First-principles data

Within HSE06-D3//r2SCAN+rVV10, NH3 on clean Si(100)-p(2×2) with buckled dimers (molecular adsorption, coverage 0.85 nm⁻²) (remark: the same calculation in r2SCAN+rVV10 missed its lab check) is found to have an E_ad (negative values indicate attraction to the surface) of -1.64 eV.
Within RPBE-D3//r2SCAN+rVV10, dried amorphous SiO2 with strained, exposed Si sites, 1.4 free OH/nm² and adsorbed H2 (molecular adsorption, coverage 0.69 nm⁻²) (remark: the same calculation in r2SCAN+rVV10 missed its lab check; one small patch, and a learned potential made the glass; the surface is metastable, as it has a lower form) is found to have an E_ad (negative values indicate attraction to the surface) of -0.10 eV.
ZrCp2Me2 adsorbed on hydroxylated α-Al2O3(0001), with 15.3 bridging OH per nm² (molecular adsorption, coverage 0.73 nm⁻²) was studied in r2SCAN+rVV10 (remark: not checked against measurements), where its E_ad (negative values indicate attraction to the surface) equals -0.88 eV.
Within RPA+rSE@PBEsol//r2SCAN+rVV10, pyridine adsorbed on hydroxylated monoclinic HfO2(-111), with 2.3 terminal OH, 2.3 bridging OH and 2.3 H2O per nm² (molecular adsorption, coverage 0.76 nm⁻²) (remark: not checked against measurements) is found to have an E_ad (negative values indicate attraction to the surface) of -1.26 eV.